Computed values

CdPbSeTe (P3m1)
functional: PBEsol
remark: doubtful
m_e*: 0.34 m_0